[DFT (LDA)] InGaAsSb (R3m, #160), (11-20) surface plane, 4.4-Å-thick slab: ionization potential = 5.12 eV
[DFT (LDA)] Ga2TeSe (R3m), sheet, 4 layers (remark: doubtful): ionization potential = 4.54 eV
[DFT (PBEsol)] Sb2SeTe2, free-standing 2D crystal (remark: doubtful): ionization potential = 5.46 eV
[DFT (LDA)] zinc-blende SiGe, (110) surface plane, H-terminated 4.0 Å slab: ionization potential = 4.83 eV
[DFT (PBE)] GeSSe, sheet (remark: doubtful): ionization potential = 6.06 eV
[DFT (PBEsol)] CdZn2SSe2 (P3m1), (11-20) surface, 10.1 Å film: ionization potential = 5.76 eV
[rev-vdW-DF2] BN (P-6m2, #187), free-standing 2D crystal, 3-layer: ionization potential = 5.95 eV
[HSE06@PBE] 2H-GaAs, (11-20) surface plane, 12.0-Å-thick slab: ionization potential = 5.36 eV [experimental value: GaAs (F-43m): ionisation energy = 5.5 eV (photoemission threshold)]
[DFT (LDA)] RbLaF4 (R-3m, #166), (11-20) surface plane, 6.2-Å-thick slab: ionization potential = 7.12 eV
[DFT (r2SCAN)] wurtzite GaN, (10-10) surface plane, 11.2-Å-thick slab: ionization potential = 5.89 eV [experimental value: GaN (P63mc): ionisation energy = 7.5 eV (p-type; sum of electron affinity and band gap)]
[HSE06@PBE] chalcopyrite AgGaS2 (I-42d, #122), (110) surface plane, 4.0-Å-thick slab: ionization potential = 7.06 eV
[DFT (PBEsol)] ScSb3Se2Te4, free-standing 2D crystal (remark: doubtful): ionization potential = 4.89 eV